Simulation summary

Task: estimate the r²SCAN+rVV10//rev-vdW-DF2 result for the reaction CH3OH* → CH3O* + H* on Mo(110) precovered with 2.3 acac per nm² (1.75 nm² cell, acac: acetylacetonate) (remark: the same calculation in rev-vdW-DF2 missed its lab check on clean surfaces' barriers; the layer has a lower arrangement that the search missed; the barrier may be too high, as the path starts above the reactants' lowest state).
Answer: activation barrier from the adsorbed reactant 0.59 eV and reverse activation barrier from the separately adsorbed products 2.14 eV

Q: What does transition-state theory on HSE06-D3(BJ)//r²SCAN+rVV10 give for the reaction Si-O-H* + SiCl4 → Si-O-SiCl3* + HCl (next cycle's ligand exchange; following O-H* + SiCl4 → O-SiCl3* + HCl and then O-SiCl3* + H2O → O-SiCl2(OH)* + HCl and then O-SiCl2(OH)* + H2O → O-SiCl(OH)2* + HCl and then O-SiCl(OH)2* + H2O → O-Si(OH)3* + HCl; the grafted Si is bonded to one O of the surface) on α-cristobalite SiO₂(101) slab with 4.9 single Si–OH groups per square nanometer of surface (1.63 nm² cell) (remark: r2SCAN+rVV10 missed its lab check on barriers; a higher saddle may lie on the way)?
A: The log10 of the rate of crossing the barrier in s⁻¹ (from the gas at 1 Torr, per free site, 100 °C) is -3.8, the log10 of the rate of crossing the barrier in s⁻¹ (from the gas at 1 Torr, per free site, 200 °C) is -2.8, the log10 of the rate of crossing the barrier in s⁻¹ (from the gas at 1 Torr, per free site, 300 °C) is -2.1, the log10 of the rate of crossing the barrier in s⁻¹ (from the gas at 1 Torr, per free site, 400 °C) is -1.6, the log10 of the rate constant of crossing the barrier in s⁻¹ (from the adsorbed state, 100 °C) is 0.8 and the log10 of the rate constant of crossing the barrier in s⁻¹ (from the adsorbed state, 200 °C) is 3.1.

Task: estimate the GGA-PBEsol result for a perovskite SrHfO₃ supercell of 8 formula units with 1 Hf replaced by Zn and another 2 by Ta (lowest arrangement found, stress-free, space group P-1, pseudocubic axes a ≤ b ≤ c) (remark: the same calculation in PBEsol on the r2SCAN+rVV10 structure missed its lab check).
Answer: optical permittivity along a 4.56, optical permittivity along b 4.54 and optical permittivity along c 4.56

Q: What does r²SCAN give for an In atom (bonded to 6 O; 3.14 Å from the defect) at interstitial H (charge -1; as a hydroxyl; nearest metals In at 2.5 Å, Ga at 2.7 Å, In at 2.8 Å, In at 2.8 Å and In at 3.1 Å) in a-In-Ga-O (cation ratio In:Ga = 3:1) (remark: such values missed their lab check, which had only other elements; a learned potential made the glass; metals trap two of the electrons, and in HSE06 such forms are almost never as stable as charge +1; the sign means little, as η is near 1)?
A: The quadrupole coupling C_Q of ¹¹⁵In is -203 MHz and the field-gradient asymmetry η is 0.96.

Q: What does LDA give for Ni at the Σ = 9 (114)[11̄0] symmetric tilt grain boundary in fcc Rh (substituting for Rh, 3.26 solute atoms per nm²) (remark: the functionals differ on the solute's moment)?
A: The magnetic moment of the Ni solute is 0.00 μB.

Q: What does r²SCAN give for an In-for-Al substitution in α-Al₂O₃ (net spin 0 μB at charge 0 and 1 μB at charge -1) (remark: one charge is never the lowest (negative U); such values missed their lab check)?
A: The relaxation energy (charge 0, from the geometry of charge -1) is 1.56 eV, the Huang Rhys factor (charge 0, from the geometry of charge -1) is 34, the effective phonon energy (charge 0, along the 0/-1 configuration coordinate) is 39 meV, the effective phonon energy (charge -1, along the 0/-1 configuration coordinate) is 36 meV and the emission width at 0 K (hole capture at charge -1) is 0.69 eV.

Q: What does r²SCAN on HSE06 geometries give for Ba on Hf's site next to a vacancy of O in monoclinic HfO2 [P21/c] (charge -3, spin 1/2, on the O site with 3 Hf at a mean 2.08 Å, about C1 symmetry, nucleus: O with 4 Hf at 2.13 to 2.23 Å, 5.32 Å from the atom with the most spin)?
A: The quadrupole coupling eQVzz/h of ¹⁷O is -1.06 MHz and the net spin on the atom (in its Voronoi cell) is 0.005 electrons.

Task: estimate the r²SCAN+rVV10//rev-vdW-DF2 result for H₂O adsorbed on Ru(0001) with a precoverage of 2.9 PF₃ nm⁻² (1.02 nm² cell) (remark: the same calculation in rev-vdW-DF2 missed its lab check on clean surfaces).
Answer: adsorption energy (negative if bound) -0.86 eV and change in adsorption energy from the clean surface (positive if weaker) -0.12 eV

Task: estimate the LC-ωPBE-D3(BJ)/SMD//B3LYP-D4 result for the Si–O bond-breaking step in the wet etching of SiO₂ (modeled by the Si(OSiH₃)₃-OH cluster) by aqueous HO₂⁻ with retention of the etchant's O–O bond (3 further explicit waters, etchant at 1 mol/L, an alternative to the lowest path found, associative path) (remark: this method missed its lab check).
Answer: Gibbs energy barrier at 25 °C (largest rise from the reactants or any minimum reached first) 76.8 kJ/mol

Q: What does r²SCAN give for vacancy-mediated Sn diffusion in Zr [P6₃/mmc] (on Zr's site, paired with a vacancy of Zr) (remark: this method missed its lab check on differences between solutes)?
A: The activation energy of diffusion with equilibrium vacancies is 3.13 eV and the activation energy of diffusion at a fixed vacancy concentration is 0.84 eV.

Task: estimate the DD-PBE0 on HSE06 geometries result for a defect pair of a vanadium-for-Si substitution and a Ga-for-Si substitution in 4H-SiC (4H polytype, charge -1, spin 1/2, on the hexagonal site of Si and the quasi-cubic site of Si, about Cs symmetry, nucleus: C with 3 Si at 1.86 to 1.88 Å and 1 V at 1.98 Å, 1.98 Å from the atom with the most spin).
Answer: isotropic ¹³C hyperfine coupling a -16.6 MHz, axial ¹³C hyperfine coupling b (A∥ = a + 2b) -0.91 MHz and net spin on the atom (in its Voronoi cell) -0.007 electrons

Q: What does r²SCAN give for an O atom (bonded to 3 Ga; to 1 In and 2 Ga without the defect; 3.43 Å from the defect) at an O vacancy (charge +2; the missing O was bonded to 3 Ga; nearest metals Ga at 2.0 Å, Ga at 2.1 Å, Ga at 2.2 Å, In at 3.2 Å and Ga at 3.7 Å) in a-In-Ga-O (cation ratio In:Ga = 1:2) (remark: such values missed their lab check; a learned potential made the glass; includes a lasting rearrangement of the glass)?
A: The quadrupole coupling C_Q of ¹⁷O is 4.64 MHz and the field-gradient asymmetry η is 0.60.

Task: estimate the ωB97M-V//ωB97X-D3(BJ) result for the gas-phase ion-pair formation e⁻ + GaCl2(hmds) → GaCl(hmds)⁺ + Cl⁻ + e⁻ (hmds: bis(trimethylsilyl)amido) (remark: not checked against measurements).
Answer: thermochemical threshold energy at 0 K 7.20 eV

Q: What does TASK on r²SCAN geometries give for AlP:Ge (F-43m, N_Ge = 3.8×10²⁰ cm⁻³, 1.56% of Al sites) (periodic array of neutral dopants, at the undoped r2SCAN lattice, no spin-orbit coupling) (remark: not checked against measurements; dopant states pin the Fermi level, so the carrier count is an estimate)?
A: The Fermi level above the conduction band edge is 0.092 eV.

Q: What does DD-PBE0 on HSE06 geometries give for a defect pair of a Mo-for-In substitution and an Al-for-In substitution in cubic In₂O₃ (charge +1, spin 1, on the In site with 6 O at a mean 2.18 Å and the In site with 6 O at a mean 2.19 Å, about C1 symmetry, nucleus: Al with 6 O at 1.94 to 2.15 Å, part of the defect, 3.3 Å from the atom with the most spin) (remark: the isotropic part lacks core polarization)?
A: The isotropic ²⁷Al hyperfine coupling a is 12.0 MHz and the axial ²⁷Al hyperfine coupling b (A∥ = a + 2b) is 0.81 MHz.

Task: estimate the DD-RSH-CAM result for Au on Al's site in zinc-blende AlP [F-43m] (remark: spin-orbit coupling matters here, and is left out; less sure for a partly filled d or f shell).
Answer: transition level above valence band (+1/0) 0.29 eV, transition level below conduction band (+1/0) 2.20 eV, transition level above valence band (0/-1) 1.12 eV, transition level below conduction band (0/-1) 1.37 eV, transition level above valence band (-1/-2) 1.70 eV and transition level below conduction band (-1/-2) 0.78 eV

Q: What does HSE06 give for a defect pair of an Y-for-Al substitution and a Ti-for-Al substitution in AlN (charge 0, spin 1/2, about Cs symmetry, nucleus: N with 2 Al at 1.84 Å, 1 Ti at 2.01 Å and 1 Y at 2.16 Å, 2.01 Å from the atom with the most spin)?
A: The principal ¹⁴N hyperfine value (smallest in size) is 0.64 MHz, the principal ¹⁴N hyperfine value (middle in size) is -4.53 MHz, the principal ¹⁴N hyperfine value (largest in size) is -4.76 MHz and the core-polarization part of the isotropic ¹⁴N hyperfine coupling is -0.75 MHz.

Task: estimate the rev-vdW-DF2 result for CHCHCCC on the Co/Si-terminated (110) surface of CoSi₂ (remark: this method missed its lab check).
Answer: formation energy (against CH4(g) and H2(g)) 6.23 eV

Task: estimate the HSE06 result for an adatom of As on free-standing monolayer 2H-MoS2 (remark: a charge is only barely stable).
Answer: most stable charge with Fermi level in mid gap 0.00 e, highest stable charge 1 e and lowest stable charge -1 e

Q: What does LC-ωPBE-D3(BJ)/SMD//B3LYP-D4 give for the aqueous cleavage of the Si-O bond of SiF-O at a corner of the cube Si8O12, whose other corners bear H (a cluster model of SiO2) by HF2⁻ (3 further explicit waters, etchant at 1 mol/L, associative path) (remark: this method missed its lab check)?
A: The Gibbs energy of the fourth transition state relative to the separated reactants (Si-O breaks, 25 °C) is 35.7 kJ/mol and the Gibbs energy of the product complex relative to the separated reactants (25 °C) is 8.4 kJ/mol.

Task: estimate the r²SCAN result for an O atom (bonded to 1 In and 3 Zn; 3.93 Å from the defect) at an O vacancy holding one H (charge -1; as H on metal; the missing O was bonded to 2 In and 2 Zn; nearest metals Zn at 1.8 Å, Zn at 2.0 Å, In at 2.3 Å, In at 2.7 Å and Zn at 3.4 Å) in amorphous In-Zn oxide (In:Zn = 1:5) (remark: such values missed their lab check; a learned potential made the glass; it may ionize in a larger cell; metals trap two of the electrons, and in HSE06 such forms are almost never as stable as charge +1).
Answer: quadrupole coupling C_Q of ¹⁷O 1.47 MHz and field-gradient asymmetry η 0.40

Q: What does HSE06 give for H on Sb's site in GaAlSb2 [P-4m2] (an ordered alloy) (remark: a charge may not be stable; spin-orbit coupling matters here, and is left out)?
A: The transition level above valence band (+2/0) is 0.30 eV and the transition level below conduction band (+2/0) is 0.80 eV.

Task: estimate the r²SCAN result for S on C's site next to interstitial H in C [Fd-3m] (charge +1, C3v symmetry, local vibrational mode: the highest of 2, mainly a stretch of S-H).
Answer: share of the mode's kinetic energy (on the defect's H) 0.98, share of the mode's kinetic energy (on an S 1.27 Å from the defect's H) 0.02 and angle of the motion from a ⟨111⟩ direction (for the defect's H) 0 degrees

Q: What does r²SCAN on r²SCAN+rVV10 geometries give for a C atom (in C6H18N3Ti; bonded to 3 H and N; one of 6 alike) of the adsorbed product of the step O-H* + Ti(NMe2)4 → O-Ti(NMe2)3* + HNMe2 on hydroxylated (010) face of beta-Ga₂O₃ bearing 5.8 terminal and 5.8 bridging OH groups per square nanometer (coverage 0.73 per nm²) (remark: the product may have lower forms)?
A: The Bader charge of C (ground state) is 0.40 e, the Bader charge of C (with the core hole, counting its charge) is -0.77 e, the adsorbate's gain of Bader electrons with the core hole (which overstates the charge transfer) is 0.14 and the range of the initial-state C 1s shifts over the like atoms (highest less lowest) is 0.69 eV.